Calculations on PdAu$_{2}$Cu$_{2}$Zn$_{2}$ (space group C2/m, #12) with vdW-DF3-opt2 (remark: doubtful: it includes the strain energy of another functional's geometry) yield an E$_{f}$ of -0.2 eV per atom.
Calculations on TiNbCN (space group C2/m, #12) with MACE-MPA-0 (machine-learned potential) yield an E$_{f}$ of -1.1 eV per atom.